Simulation summary

formula, space group, theory, a-axis length [Å], b-axis lattice constant [Å], c [Å], volumetric mass density [g/cm3], average distance from each atom to its closest neighbor [Å], average distance between S and its 7 nearest neighbours [Å]
KTlS, Pnma, r2SCAN, 7.295, 4.827, 10.39, 5.001, 2.950, 3.110